DFT results

* Al₂RhRu (P4/mmm): DFT-r2SCAN resistivity times mean free path along worst axis 12.2 ×10⁻¹⁶ Ω m²
* CrV₂Ti (P4/mmm): DFT-r2SCAN resistivity times mean free path along worst axis 9.83 ×10⁻¹⁶ Ω m², spin polarisation of current 32 %
* TiTe₂ (R3̄m): r²SCAN+rVV10 resistivity times mean free path along worst axis 272 ×10⁻¹⁶ Ω m²
* Al₄Zr₅ (P6₃/mcm): DFT-r2SCAN resistivity times mean free path along worst axis 29.3 ×10⁻¹⁶ Ω m²